DFT results

orthorhombic LuPd2Ge [Pnma, no. 62] by r2SCAN -> mean Bader basin volume (Lu) 14.6 Å³, mean Bader basin volume (Pd) 19.9 Å³, mean Bader basin volume (Ge) 16.0 Å³
monoclinic VSb2Se4 [C2/m, no. 12] by r2SCAN+rVV10 -> mean Bader basin volume (V) 12.2 Å³, mean Bader basin volume (Sb) 24.5 Å³, mean Bader basin volume (Se) 30.4 Å³
C12H22O6Zn [P-1] by r2SCAN+rVV10 -> mean Bader basin volume (Zn) 8.7 Å³, mean Bader basin volume (H) 6.2 Å³, mean Bader basin volume (C) 9.5 Å³, mean Bader basin volume (O) 14.8 Å³
RbSnF3 [Pmmn] by r2SCAN+rVV10 -> mean Bader basin volume (Rb) 25.8 Å³, mean Bader basin volume (Sn) 27.3 Å³, mean Bader basin volume (F) 16.6 Å³
CaLaAsTe [R3m] by r2SCAN+rVV10 -> mean Bader basin volume (Ca) 14.7 Å³, mean Bader basin volume (La) 23.2 Å³, mean Bader basin volume (As) 39.3 Å³, mean Bader basin volume (Te) 45.9 Å³
orthorhombic Sr2Ti2O5 [Pbam, no. 55] by r2SCAN+U -> mean Bader basin volume (Sr) 16.0 Å³, mean Bader basin volume (Ti) 10.3 Å³, mean Bader basin volume (O) 13.3 Å³
orthorhombic CrRh2 [Cmcm, no. 63] by r2SCAN -> mean Bader basin volume (Cr) 10.0 Å³, mean Bader basin volume (Rh) 15.3 Å³
orthorhombic CaAu10In [Pmmm, no. 47] by r2SCAN -> mean Bader basin volume (Ca) 14.8 Å³, mean Bader basin volume (Au) 21.0 Å³, mean Bader basin volume (In) 23.2 Å³
CaNiZnGe2 [I-4m2] by r2SCAN -> mean Bader basin volume (Ca) 13.5 Å³, mean Bader basin volume (Ni) 15.6 Å³, mean Bader basin volume (Zn) 14.6 Å³, mean Bader basin volume (Ge) 21.5 Å³
monoclinic Cs3La2BiTe6 [C2/m, no. 12] by r2SCAN+rVV10 -> mean Bader basin volume (Cs) 41.1 Å³, mean Bader basin volume (La) 24.1 Å³, mean Bader basin volume (Bi) 27.2 Å³, mean Bader basin volume (Te) 51.0 Å³
orthorhombic RbHg2InS4 [I222, no. 23] by r2SCAN+rVV10 -> mean Bader basin volume (Rb) 27.2 Å³, mean Bader basin volume (Hg) 25.7 Å³, mean Bader basin volume (In) 18.4 Å³, mean Bader basin volume (S) 30.7 Å³
tetragonal V2Co2GaSb [I-42d, no. 122] by r2SCAN -> mean Bader basin volume (V) 11.0 Å³, mean Bader basin volume (Co) 14.9 Å³, mean Bader basin volume (Ga) 15.6 Å³, mean Bader basin volume (Sb) 21.6 Å³
monoclinic PdAuZn6 [C2/m, no. 12] by r2SCAN -> mean Bader basin volume (Pd) 17.8 Å³, mean Bader basin volume (Au) 20.5 Å³, mean Bader basin volume (Zn) 13.1 Å³
tetragonal Fe2Pd3Cu [P4/mmm, no. 123] by r2SCAN -> mean Bader basin volume (Fe) 11.0 Å³, mean Bader basin volume (Pd) 16.1 Å³, mean Bader basin volume (Cu) 11.3 Å³
orthorhombic RaGdCuSe3 [Cmcm, no. 63] by r2SCAN+rVV10 -> mean Bader basin volume (Ra) 30.3 Å³, mean Bader basin volume (Gd) 17.0 Å³, mean Bader basin volume (Cu) 14.8 Å³, mean Bader basin volume (Se) 32.7 Å³
tetragonal LaNbGe [P4/nmm, no. 129] by r2SCAN -> mean Bader basin volume (La) 26.4 Å³, mean Bader basin volume (Nb) 18.5 Å³, mean Bader basin volume (Ge) 26.6 Å³